First-principles data

cubic P4 Pb3 [P-43m, No. 215]; DFT-LDA; energy of formation: 0.3 eV per atom
rhombohedral Al1 Au1 Sr2 [R3m, No. 160]; r2SCAN+rVV10; volume: 35 Å³ per atom
tetragonal Al1 Be1 Ga1 Se4 [I-4, No. 82], ε_biax = +0.8% in the (001) plane; DFT (PBEsol); volume: 22 Å³ per atom
cubic Au1 Cu1 Sn1 [F-43m, No. 216]; DFT (PBEsol); energy of formation: -0.1 eV per atom